Computed values

compound, space group, system, method, remark, result
ZnTi8, I4/mmm, "(100) surface, film thickness 8.6 Å", r2SCAN, -, WF 3.39 eV
PdSrSb, P-6m2, -, r2SCAN+D3(BJ)-ATM+SOC, -, density of states N(E) averaged over approximately EF ± 0.2 eV 0.506 states/eV per atom; average band velocity magnitude at EF 5.940 10⁵ m/s
GaAuCa2, P4/mmm, "neutral V_Ga center, supercell size: 32 atoms, reference: pure elements", PBEsol, doubtful, energy of formation 0.95 eV
Al4AgCoRu2, R-3m, "neutral V_Al center (14-fold site), 32-atom supercell", r2SCAN, -, density of states N(E) averaged over approximately EF ± 0.4 eV 0.282 states/eV per atom
MgCd2S3, Cc, -, HSE06, -, formation enthalpy -1.01 eV per atom
Ga5PdSc, P4/mmm, -, r2SCAN, -, density of states N(E) averaged over approximately EF ± 0.4 eV 0.313 states/eV per atom
GaCo4Y4, C2/m, "neutral V_Y center (14-fold site), supercell size: 27 atoms, reference: pure elements", PBEsol, -, energy of formation 3.19 eV
ordered In0.875Ga0.125As0.625Sb0.375, Pm, "neutral V_In center (site 7 of 7), supercell size: 32 atoms, reference: pure elements", PBEsol, -, energy of formation 2.28 eV
MgRu2B2, P4/mbm, "Cu substituting for Ru, 1 in 12", r2SCAN, -, density of states N(E) averaged over approximately EF ± 0.4 eV 0.305 states/eV per atom
CoAgCu, C2/m, -, PBEsol+DMFT, -, largest persistent d-electron local moment in the paramagnet 1.149 μ_B; largest instantaneous d-shell moment m_inst 1.693 μ_B; quasiparticle mass renormalisation 3.172
potassium hexafluoroplatinate(V), R-3m, -, SevenNet-l3i5 (machine-learned potential), -, Voigt–Reuss–Hill shear modulus 7.60 GPa; E_VRH 19.94 GPa; elastic modulus C11 29.32 GPa; elastic modulus C12 15.64 GPa; elastic modulus C13 8.43 GPa; elastic modulus C33 34.73 GPa
ordered Ga0.8Al0.2P0.6Sb0.4, Cm, "(010) surface, film thickness 6.1 Å", HSE06, -, theoretical band gap Eg 0.79 eV
ZnAg2La3, P4/mmm, -, HSE06, doubtful: it includes the strain energy of another functional's geometry, formation enthalpy -0.31 eV per atom
Cu2SrAs2, P4/nmm, "(100) surface, film thickness 10.6 Å", r2SCAN+SOC, doubtful: it includes the strain energy of another functional's geometry, E_surf 0.77 J/m^2
AuAl8, I4/mmm, "(001) surface, 4.0 Å film", MGGAC, -, theoretical band gap Eg 0.00 eV
MoFe2Al, Fm-3m, "(110) surface, 8.2 Å film", PET-OMat-S (machine-learned potential), not the ground state, E_surf 2.21 J/m^2